DFT results

* ScTaCo2Sb2 (space group Pmn21): r2SCAN formation energy from the elements -0.58 eV atom⁻¹
* monoclinic K2Co(SeO4)2·6H2O (space group P21/c): r2SCAN+U formation energy from the elements -1.22 eV atom⁻¹
* orthorhombic Zn13Cu3 (space group Amm2): r2SCAN formation energy from the elements -0.06 eV atom⁻¹
* tetragonal GaZrRh2 (space group I4/mmm): r2SCAN formation energy from the elements -0.94 eV atom⁻¹